| crystal | symmetry | case | method | remark | result |
|---|---|---|---|---|---|
| gaseous OsI3 | - | name: osmium triiodide | binary-encounter-Bethe (BEB) theory on G0W0 levels//ωB97X-D3(BJ) | not checked against measurements | total electron ionization (EI) cross-section maximum 23.1 Å²; electron energy at the ionization cross section maximum 55 eV |
| β-Ga2O3 | C2/m | K on Ga's site, on the Ga site with 6 O neighbours at a mean 2.00 Å, net spin 1 μB at charge +1 and 0 μB at charge 0 | DD-r2SCAN | the same atoms are lower as another defect; such barriers missed their lab check, and real ones can be far lower | height of the crossing point above the initial-state minimum in the configuration coordinate diagram, electron capture at q = +1 0.98 eV; ΔE_b for e⁻ capture (Marcus), initial charge state +1 1.07 eV |
| bilayer of H-WSTe (Te-W-S from the bottom) on H-WSTe (S-W-Te from the bottom) with its upper layer shifted 7/12 of the cell's long diagonal from AbA AcA stacking | - | sites lettered from the bottom, anions in capitals, AbA BaB is at 1/3 | r2SCAN+rVV10 | not checked against measurements | energy difference ΔE with respect to the AbA BaB stacking order 43.12 meV per unit cell; d_int (distance between the layers' facing atomic planes) 3.908 Å |
| elementary step SiHF* → SiH* + F* on the Si-terminated (210) surface of HfSi (cell with b < c < a) | - | - | harmonic transition-state theory on optB88-vdW//rev-vdW-DF2 | the same calculation in rev-vdW-DF2 missed its lab check on barriers | log10 k_f(200 °C) in s⁻¹ 11.5; log10 k_f(300 °C) in s⁻¹ 11.7; log10 k_f(400 °C) in s⁻¹ 11.9; lg(k_rev/s⁻¹) at 300 °C, site-normalised, unit coverages 9.1 |
| third intermediate in the aqueous cleavage of the Ge-N bond of GeF3-NHGe(OH)3 (a cluster model of the oxidised surface of a nitride of Ge) by HF with H3O⁺ | - | 3 further explicit waters, etchant at 1 mol/L, its parts already together, associative path; at this point: adduct | ωB97M-V/SMD//B3LYP-D4 | - | Ge-N Wiberg bond order (bond to the leaving group) 0.47; central Ge atomic charge (IAO) 1.85 e; IAO charge q(N) of the leaving atom -0.88 e; Wiberg bond index (WBI) for the new Ge-O bond 0.44 |
| aqueous conversion of [Sr(C2O4)(OH)(H2O)5]⁻ (distorted dodecahedral, singlet, ligand bound by 2 carboxyl O) to [Sr(C2O4)(OH)(H2O)6]⁻ (square antiprismatic, singlet, ligand bound by 1 carboxyl O) | - | balanced by liquid water; ligand, in any protonation state: oxalate | PBE0-D3(BJ)/SMD//B3LYP-D4 with no outer waters | not checked against measurements | ΔG° at 25 °C 7.0 kJ/mol |
| reaction AlH2(N(CH3)2)* → AlH(N(CH3)2)* + H* on Al-terminated D023-ZrAl3(110) | - | - | r2SCAN+rVV10//rev-vdW-DF2 | the same calculation in rev-vdW-DF2 missed its lab check | energy barrier for the surface reaction from the adsorbed initial state 0.32 eV; energy of the activated complex relative to the reactant in the gas phase -2.44 eV |
| Ge impurity at the bcc Mo Σ7 (321)[-111] symmetric tilt GB | - | area per solute atom of 0.93 nm² | DFT (r2SCAN) | only its sign was checked against measurements | effect of solute on work of separation, per solute atom, Rice-Wang (positive = cohesion-enhancing, negative = embrittling), ground-state solute site on either fracture surface -1.17 eV; change in ideal work of separation per area, solute in its most stable free-surface site on either side -0.20 J/m^2 |